Computed values

Formula, System, Functional, Remark, Equilibrium trap charge state with EF at Ev of Si [e], Stable charge state at the Si CBM [e]
interstitial oxygen near the interfaces of a HfO2/SiO2 bilayer dielectric on Si(001), "d = 0.8 Å into Si from interface 1, upper SiO2/Si(001) face, 2-fold Si coordination for q = 0, 2-fold for q = -2", HSE06, one site in one model; shallow levels aren't counted; the defect moves or rebonds away from this site; its depth differs with its charge, 0.00, -2
an O vacancy near the interface of Hf0.5Zr0.5O2/SiO2 on Si(001), "2.1 Å into the amorphous SiO2 from interface 2, the first interface of SiO2 with Hf0.5Zr0.5O2, at a site bonded to 2 Si", HISS, one site in one model; shallow levels aren't counted; includes a wider rearrangement of the stack, 2, 0.00
interstitial hydrogen near the interfaces of a ZrO2/SiO2 bilayer dielectric on Si(001), "0.7 Å into amorphous SiO2 from interface 2, the first SiO2/ZrO2 interface, bonded to 1 O at charge +1 and to 2 Zr at charge -1", TASK, one site in one model; shallow levels aren't counted; its depth differs with its charge, 1, -1
N at an interstitial site near the interface between (001)-oriented silicon and its SiO2 overlayer in model 2, "1.3 Å into Si from interface 1, 3 Si bonds at q = +1, 3 Si bonds at q = -1", TASK, one site in one model; shallow levels aren't counted; includes a wider rearrangement of the stack; the defect moves or rebonds away from this site, 1, -1
Si4O5N2/Si(001), "Si dangling bond (backed by three Si, a model of the Pb1 centre) with Al in place of the Si near the interface, in the silicon, 1.1 Å away from interface 2", HISS, one site in one model; shallow levels aren't counted, 2, 0.00
single Si vacancy in the near-interface region of HfO2 on (001)-oriented Si, "0.3 Å into the Si from interface 2, the lower (001) face of Si against HfO2, at a site bonded to 2 O + 2 Si", HSE06, one site in one model; shallow levels aren't counted; includes a wider rearrangement of the stack, 2, 0.00